amorphous InGaZnO4 of low density (5.53 g/cm³), In atom (with a share of the trapped electrons; neighbours O at 2.22, 2.31, 2.36 and 2.43 Å; nearest metal Zn at 2.96 Å; 2.47 Å from the defect) at interstitial H (charge -1; as a hydroxyl; nearest metals Zn at 2.4 Å, In at 2.5 Å, In at 2.5 Å, In at 2.6 Å and Ga at 2.9 Å)
functional: r2SCAN
remark: such values missed their lab check, which had only other elements; a learned potential made the glass; it may ionize in a larger cell; metals trap two of the electrons, and in HSE06 such forms are almost never as stable as charge +1
¹¹⁵In NMR quadrupolar coupling parameter C_Q: 169 MHz
ηQ: 0.67